formula, system, functional, remark, "electron binding energy of occupied level 9, numbered downward from the highest with degenerate levels taken together [eV]", "electron binding energy of occupied level 10, numbered downward from the highest with degenerate levels taken together [eV]", "electron binding energy of occupied level 11, numbered downward from the highest with degenerate levels taken together [eV]"
gaseous COI2, name: diiodooxocarbon, G0W0@ωB97X-D3(BJ)//ωB97X-D3(BJ), not checked against measurements, 22.1, 23.3, 34.1
gaseous BMe3(NH3), name: amminetrimethylboron, G0W0@ωB97X-D3(BJ)//ωB97X-D3(BJ), not checked against measurements, 21.1, 22.3, 29.8